DFT results

Q: What does a learned potential, harmonic, on a structure that the potential relaxed and DFT didn't give for (H3O)4HfRuF12 (P-1)?
A: The MLIP-predicted lowest ω_opt(Γ) (< 0 if imaginary) is 39 cm⁻¹, the ω_max(Γ) (MLIP, no LO-TO splitting) is 3292 cm⁻¹, the MLIP-predicted frequency of the softest cell-doubling mode (negative for an unstable mode) is 23 cm⁻¹, the most negative phonon frequency (MLIP, 0 if no imaginary modes) is 0 cm⁻¹, the MLIP maximum phonon frequency is 3312 cm⁻¹ and the average vibrational frequency calculated with a machine-learned force field is 872 cm⁻¹.

Task: estimate the a learned potential, harmonic, on a structure that the potential relaxed and DFT didn't result for Ag8MnGa7O16 (C2/m).
Answer: MLIP-predicted lowest ω_opt(Γ) (< 0 if imaginary) 31 cm⁻¹, ω_max(Γ) (MLIP, no LO-TO splitting) 725 cm⁻¹, MLIP-predicted frequency of the softest cell-doubling mode (negative for an unstable mode) 17 cm⁻¹, most negative phonon frequency (MLIP, 0 if no imaginary modes) 0 cm⁻¹, MLIP maximum phonon frequency 738 cm⁻¹ and average vibrational frequency calculated with a machine-learned force field 334 cm⁻¹